{"formula": "YMnO3", "sg": "Cc", "expt.": "YMnO3 (hexagonal, P63cm): density = 5.14 g/cm³ (single crystal)", "xc": "r²SCAN+U+rVV10", "density [g/cm^3]": 5.59, "formation energy ΔEcp relative to the most competing phases [meV per atom]": 72, "total DOS at the Fermi energy [per eV per atom]": 0.04}
{"formula": "YbNi2H7", "sg": "C2/m, #12", "xc": "r2SCAN", "maximum local magnetic moment [Bohr magnetons]": 0.29, "net magnetization [T]": 0.00, "magnitude of the spin polarization at the Fermi level [%]": 66, "ferromagnetic stabilization energy relative to the lowest competing magnetic order [meV per magnetic atom]": 6}